Computed values

According to PET-MAD, Hf3Co8Ga(0001) (R3m, No. 160) has a MLIP molecular adsorption energy of H2O (MLIP-relaxed structures) of -0.37 eV.

According to PET-MAD, LaOs2Si2(001) (I4/mmm, No. 139) has a MLIP molecular adsorption energy of H2O (MLIP-relaxed structures) of -0.74 eV.

At the PET-MAD level, the (10-11) surface of Rh4GaGe3 (R3) shows a MLIP molecular adsorption energy of H2O (MLIP-relaxed structures) of -0.44 eV.

At the PET-MAD level, Cr5B6(131) (Cmmm, No. 65) shows a MLIP molecular adsorption energy of H2O (MLIP-relaxed structures) of -0.78 eV.

According to PET-MAD, BaNb7O9(001) (P4/mmm, No. 123) has a MLIP molecular adsorption energy of H2O (MLIP-relaxed structures) of -0.89 eV.

According to PET-MAD, Fe3PdSb8(110) (P2/m, No. 10) has a MLIP molecular adsorption energy of H2O (MLIP-relaxed structures) of -0.48 eV.

According to PET-MAD, the (111) surface of L12 Cu3Au (Pm-3m) has a MLIP molecular adsorption energy of H2O (MLIP-relaxed structures) of -0.37 eV.

At the PET-MAD level, the (10-17) surface of Hf2Ta2C3 (R-3m) shows a MLIP molecular adsorption energy of H2O (MLIP-relaxed structures) of -1.01 eV.

According to PET-MAD, B2 zirconium cobalt(110) has a MLIP molecular adsorption energy of H2O (MLIP-relaxed structures) of -1.06 eV.

At the PET-MAD level, the (01-11) surface of alpha-B2O3 (P3121) shows a MLIP molecular adsorption energy of H2O (MLIP-relaxed structures) of -1.08 eV.

According to PET-MAD, the (101) surface of TmRuSi (Pnma) has a MLIP molecular adsorption energy of H2O (MLIP-relaxed structures) of -0.98 eV.

According to PET-MAD, YHf4N6(130) (Cmcm, No. 63) has a MLIP molecular adsorption energy of H2O (MLIP-relaxed structures) of -1.09 eV.